DFT (r2SCAN) run on monoclinic copper molybdenum oxide (CuMoO4) in #14 finished: heat of formation = -1.65 eV/atom [experimental value: CuMoO4 (P-1): formation enthalpy = -225 kcal/mol (298 K)]
r2SCAN+SOC run on Ag2SO3 in P21/c finished: energy separation of the spin-split valence bands = 0.00 meV, spin-splitting coefficient αVB = 0.00 eV Å, CB spin splitting = 0.00 meV, CB spin-splitting coefficient α = 0.00 eV Å
r2SCAN+rVV10 shifted to the HSE06 gap run on Fr2BeTe2 in Ibam finished: refractive index along the a axis at 589 nm = 2.33, refractive index along the b axis at 589 nm = 2.35, refractive index at 589 nm for light polarized along c = 2.44
DFT (r2SCAN) run on cubic manganese nickel ruthenium germanide (MnNiRuGe) in #216 finished: V/N = 12.9 Å^3/atom
r2SCAN+U run on rhombohedral iron chromium fluoride (FeCrF6) in #148 finished: basal-plane hole effective mass = 14 m0, hole effective mass along the c axis = 9.9 m0
DFT (r2SCAN) run on Zr3CrAl3Ge2 in P-62m finished: logarithmic derivative of the magnetic moment with respect to volume = 1.71, bulk modulus −V(∂P/∂V) = 123 GPa
DFT (r2SCAN) run on orthorhombic erbium palladium arsenide (ErPdAs) in #62 finished: interband part of Im ε(ω) at a photon energy of 3 eV = 15, interband part of Im ε(ω) at a photon energy of 5 eV = 8.6
r2SCAN+rVV10 shifted to the HSE06 gap run on monoclinic KLaGeSe4 in #4 finished: refractive index n (λ → ∞) = 2.38, ε_inf = 5.69, refractive index at 589 nm = 2.56, birefringence in the long-wavelength limit = 0.108, birefringence at 589 nm = 0.159, direct-transition absorption onset at α = 1 × 10⁴ cm⁻¹ = 2.74 eV
r2SCAN+U run on tetragonal Ba2FeGe2O7 in #113 finished: elastic constant C11 = 128 GPa, elastic constant C12 = 68.8 GPa, elastic constant C13 = 55.3 GPa, elastic constant C33 = 113 GPa, elastic constant C44 = 30.7 GPa, elastic constant C66 = 39.0 GPa
DFT (r2SCAN) run on tetragonal cesium neptunium fluoride (CsNpF8) in #129 finished: heat of formation = -2.96 eV/atom
DFT (r2SCAN) run on monoclinic nickel boride (Ni3B) in #11 finished: 450 nm reflectance = 46 %, 550 nm reflectance = 55 %, 633 nm reflectance = 64 %, 650 nm reflectance = 64 %
r2SCAN+rVV10 run on triclinic C14H12CdN4O2S2 in #2 finished: 4d orbital population per Cd atom (occupied states) = 10, DOS-weighted average of E − E_VBM over occupied Cd 4d states = -6.93 eV, 2p orbital population per C atom (occupied states) = 2.7, DOS-weighted average of E − E_VBM over occupied C 2p states = -4.97 eV, 2p orbital population per O atom (occupied states) = 4.5, DOS-weighted average of E − E_VBM over occupied O 2p states = -4.02 eV